DFT results

Task: estimate the r2SCAN+rVV10 result for a free-standing α-Ga2O3(10-10) slab (corundum, R-3c) with 3 cation layers (clean slab, indexed to a 5.0 × 5.0 × 13.4 Å bulk cell) (remark: not checked against measurements).
Answer: energy of the crystal that it was cut from relative to the bulk β (C2/m) phase -1.3 meV per cation